DFT results

crystal  symmetry  system  functional  result
rhombohedral CsTbS2  R-3m  -  SCAN+rVV10  theoretical band-gap energy 1.20 eV
tetragonal Ti3NbFe2  P4/mmm  (110) facet, d_slab = 4.1 Å  r2SCAN meta-GGA  density of electronic states g(E) within roughly 0.2 eV on either side of the Fermi level 0.980 states/eV per atom